Calculated properties

[HSE06] I-42d ZnSnP2(100) with a P-4m2 Si3Ge(110) [diamond structure (100)] overlayer, fit 2 (remark: not checked against measurements): barrier height for holes going from Si3Ge to ZnSnP2 = -0.05 eV, barrier height for electrons going from ZnSnP2 to Si3Ge = -0.93 eV
[r²SCAN+rVV10 with HSE06 band edges] P4/nmm SmSF(001) on Cmcm La3TaO7(100) (remark: 4f levels left out): barrier height for holes going from SmSF to La3TaO7 = -1.40 eV, barrier height for electrons going from La3TaO7 to SmSF = -4.29 eV
[r²SCAN+rVV10 with HSE06 band edges] Pm-3m TlBr(110) on Ia-3 Gd2O3(110) (remark: 4f levels left out): barrier height for holes going from TlBr to Gd2O3 = 1.41 eV, barrier height for electrons going from Gd2O3 to TlBr = -2.13 eV
[HSE06] F-43m ZnS(110) with a P-4m2 Si3Ge(112) [diamond structure (110)] overlayer (remark: not checked against measurements): barrier height for holes going from Si3Ge to ZnS = 2.03 eV, barrier height for electrons going from ZnS to Si3Ge = -0.54 eV